Computed values

We ran r²SCAN+SOC on neutral interstitial Mo (Mo_i) in MoPt2Si3 in Pmc21 (24-atom cell, from the pure elements) (remark: doubtful: it includes the strain energy of another functional's geometry) and found that its defect formation enthalpy ΔHf is 4.41 eV.

We ran hybrid DFT (HSE06) on a neutral Se vacancy defect (Vac_Se) (next to 2 Ac, 3 Na and 1 Y) in AcNa2Se4Y in P2/m (32-atom cell, from the pure elements) (remark: doubtful: it includes the strain energy of another functional's geometry) and found that its defect formation enthalpy ΔHf is 4.72 eV.

When a neutral Zr-on-Co antisite in ZrCoCu4 in F-43m (24-atom cell, from the pure elements) is calculated with SevenNet-0 (machine-learned potential), the defect formation enthalpy ΔHf is -0.26 eV.

We ran DFT (PBEsol) on a neutral Ca vacancy defect (Vac_Ca) (6-fold site) in As3Ca2Zn2 in P-1 (28-atom cell, from the pure elements) and found that its defect formation enthalpy ΔHf is 3.53 eV.

When neutral Ni on the Ti site (Ni_Ti) in MgNiTi in P4/nmm (24-atom cell, from the pure elements) is calculated with DFT (r2SCAN), the defect formation enthalpy ΔHf is 0.66 eV.

We ran DFT (PBEsol) on a neutral Sn vacancy defect (Vac_Sn) in MoSnW in I4/mmm (30-atom cell, from the pure elements) and found that its defect formation enthalpy ΔHf is 2.40 eV.

We ran r²SCAN+D4 on neutral Li in an interstitial position (Li_i) in CsF6RbTe in P3 (27-atom cell, from the pure elements) and found that its defect formation enthalpy ΔHf is -1.08 eV.

We ran r²SCAN-L on a neutral Te vacancy in Zn4S3Te in P-4m2 (32-atom cell, from the pure elements) (remark: doubtful: it includes the strain energy of another functional's geometry) and found that its defect formation enthalpy ΔHf is 2.56 eV.